First-principles data

At the r2SCAN+rVV10 level, the reaction [C4H10O3P]* + Ru(tmm)(CO)3 → [C4H10O3P]Ru(tmm)(CO)2* + CO (Ru(tmm)(CO)3 = tricarbonyl(trimethylenemethane)ruthenium) at a full inhibitor layer of butylphosphonic acid (bound by BuPO3H2 → PC4H10O3* + ½ H2; 4.8 per nm²) on Pt(111) (clean surface) (surface cell area 1.67 nm²) (remark: an unconfirmed saddle) shows a d(Ru–O) of the reacting pair at the TS of 2.54 Å and a d(Ru–C) of the reacting pair at the TS of 2.69 Å. At the r2SCAN+rVV10 level, the reaction RuO4 → RuO3* + O* at a full inhibitor layer of butyl(dimethylamino)dimethylsilane (bound by SiMe2(nBu)(NMe2) → SiC8H20N* + ½ H2; 1.3 per nm²), less one molecule per cell, on Cu(111) (clean surface) (surface cell area 1.48 nm²) shows a d(Ru–O) of the reacting pair at the TS of 2.66 Å, a d(Ru–Cu) of the reacting pair at the TS of 2.58 Å and a d(O–Cu) of the reacting pair at the TS of 1.87 Å. At the r2SCAN+rVV10 level, the reaction [C2H3O2]* + RuCpEt(CO)2 → [C2H3O2]Ru(C5H5)Et(CO)* + CO (RuCpEt(CO)2 = dicarbonyl(cyclopentadienyl)(ethyl)ruthenium) at a full inhibitor layer of acetic acid (bound by AcOH + OH* → C2H3O2* + H2O; 3.4 per nm²) on amorphous SiO₂ with 4.1 OH/nm² (surface cell area 1.45 nm²) (remark: an unconfirmed saddle; one patch of a glass that a learned potential made; the slab has a lower form) shows a d(Ru–O) of the reacting pair at the TS of 2.18 Å and a d(Ru–C) of the reacting pair at the TS of 2.37 Å. At the r2SCAN+rVV10 level, the reaction RuO4 → RuO3* + O* at a full inhibitor layer of hexanethiol (bound by HexSH → C6H13S* + ½ H2; 5.6 per nm²) on clean TiN (100) facet (surface cell area 1.78 nm²) (remark: its electronic state is in doubt; other bonds change too; the inhibitors move aside, over an unknown barrier) shows a d(Ru–O) of the reacting pair at the TS of 2.54 Å and a d(O–Ti) of the reacting pair at the TS of 3.35 Å.